With r2SCAN+rVV10, we obtain for VTiMo₂Te₈ [Pmm2] a density of states within about 0.4 eV of the Fermi level of 0.519 states/eV per atom, a spin polarisation near the Fermi level of -7.28 % and a largest spin moment on one atom of 1.287 μB.
Calculations on HfScTi2P2 [P4mm] with HSE06 hybrid DFT yield a density of states within about 0.4 eV of the Fermi level of 0.408 states/eV per atom, a highest zone-centre vibration of the computed cell of 409.1 cm⁻¹ and an energy of mixing from ScTiP and HfTiP in the P4/nmm structure of -6.802 meV/atom.
With r2SCAN meta-GGA, we obtain for TaNbCu₃Al₃ [P4mm] ((001) plane strained biaxially by +1.5%) a strain normal to the (001) plane of -1.640 %.
With DFT-LDA, we obtain for AlTe [R3m] (at a pressure of 2 GPa) a volume of 28.3 Å³/atom.